a-In₂O₃, In atom (bonded to 6 O at 2.14 to 2.27 Å), no defects, quench #7; r2SCAN (remark: such values missed their lab check, which had only other elements; a learned potential made the glass); ¹¹⁵In NQCC (C_Q) 122 MHz; quadrupolar asymmetry parameter η_Q 0.77
amorphous ternary oxide containing indium and zinc in a mole ratio of 5 to 1, In atom (bonded to 6 O; to 5 O without the defect; 2.77 Å from the defect) at interstitial H (charge -1; as a hydroxyl; nearest metals In at 2.5 Å, In at 2.6 Å, In at 2.6 Å, In at 2.8 Å and In at 2.9 Å); LAK on r2SCAN geometries (remark: such values missed their lab check, which had only other elements; a learned potential made the glass; it may ionize in a larger cell; metals trap two of the electrons, and in HSE06 such forms are almost never as stable as charge +1; the sign means little, as η is near 1); ¹¹⁵In NQCC (C_Q) 334 MHz